Simulation summary

We ran HSE06 on CsRb2CdH5 (I4/mcm) and found that its theoretical band gap is 3.78 eV.

When Cs2LiLaF6 (Fm-3m) is calculated with HSE06, the theoretical band gap is 9.19 eV.

We ran HSE06 on LiNiUSe3 (P21/m) and found that its theoretical band gap is 1.10 eV.

We ran r²SCAN on Ca2Rh5AgSi2 (P4/mbm) and found that its theoretical band gap is 0.00 eV.

When ordered HfTe1.5Se0.5 (P-3m1) is calculated with HSE06, the theoretical band gap is 0.06 eV.

We ran HSE06 on Rb2VO3 (Cmcm) and found that its theoretical band gap is 3.47 eV.

When CaNb2O3(PO4)2 (C2/c) is calculated with HSE06, the theoretical band gap is 4.15 eV.

When LaCeAsO2 (I4mm) is calculated with HSE06, the theoretical band gap is 0.54 eV.

When Ba2ZnF7 (C2/c) is calculated with r²SCAN, the theoretical band gap is 0.00 eV.

We ran r2SCAN+rVV10 on K2YNpSe4 (P2/m) and found that its theoretical band gap is 0.72 eV.

We ran r²SCAN on Sr2RhIrO6 (C2/m) and found that its theoretical band gap is 0.00 eV.

When C10H18BrNO4S (P21) is calculated with HSE06, the theoretical band gap is 4.96 eV.

We ran HSE06 on K2EuGeSe5 (P21/c) and found that its theoretical band gap is 1.66 eV. Measurements on it find a band gap of 1.84 eV (monoclinic).

We ran HSE06 on Mg3FeSi2O8 (Pmc21) and found that its theoretical band gap is 3.73 eV.

When zirconium pyroarsenate (P21/c) is calculated with r²SCAN, the theoretical band gap is 4.84 eV.

We ran r²SCAN on Cr4InGaN2 (P-6m2) and found that its theoretical band gap is 0.00 eV.